DFT results

Compound & Symmetry & Method & Remark & Average distance from the Mn site to its 6 nearest neighbors [Å] \\
\hline
Bi$_3$RuMn$_2$O$_9$ & #12 & r²SCAN & - & 1.978 \\
MnGe$_3$SSe$_3$ & #8 & GGA-PBEsol & not the ground state & 2.660 \\